Simulation summary

With PBEsol, we obtain for rhombohedral In3Ga4P4As3 (R3m) (-4.5% biaxial strain in the (0001) plane) a calculated band gap of 0.00 eV.
With r²SCAN, we obtain for ScAl2BN4 (P2/m) (on the lattice of GaAl2BN4) a calculated band gap of 1.93 eV.
Calculations on NiSi (Pmmn) (+3.6% shear strain between [010] and [100]) with HSEsol yield a density of states within about 0.2 eV of the Fermi level of 0.190 states/eV per atom and a mean Fermi velocity of 8.063 10⁵ m/s.
Calculations on cubic CdScRhPt (F-43m) with HSE06 yield a volume of 16.7 Å³ per atom.
Calculations on tetragonal Bi2FeAlO6 (P4/mmm) with HSE06 yield a net moment of 0.50 μB per atom.
Calculations on a 2D slab of WNI with PBEsol+SOC yield a calculated band gap of 0.00 eV.
With r2SCAN+D3(BJ), we obtain for triclinic C9H5N (P-1) (at 2 GPa) a longest distance from N to its first shell of neighbours of 1.335 Å and a change in volume of -12.27 %.
With HSE12, we obtain for rhombohedral Hf2ZrN2 (R3m) (at 10 GPa) a calculated band gap of 0.00 eV.
Calculations on Zn4Ag3 (I4/mmm) with r²SCAN yield a density of 9.054 g/cm³, a mean distance to the nearest neighbour of 2.700 Å, a lattice constant a of 3.059 Å, a lattice constant c of 22.94 Å and a mean distance from the Zn site to its first shell of neighbours of 2.796 Å.
Calculations on rock-salt SnTe (Fm-3m) (-2.4% uniaxial strain along [001]) with HSE12 yield a calculated smallest direct gap of 0.194 eV, an energy relative to the unstrained cell of 10.59 meV/atom and a uniaxial stress, positive in tension of -5.537 GPa. Experiment gives unstrained SnTe (NaCl type, Fm-3m) a band gap of 0.3 eV.
With PBEsol, we obtain for monoclinic Sc6Zn6SnSi2 (C2/m) a density of states within about 0.4 eV of the Fermi level of 0.683 states/eV per atom.
With GW (G0W0 from HSE06), we obtain for LaSeO (Cmce) (on the lattice of LaSO) a calculated band gap of 1.91 eV.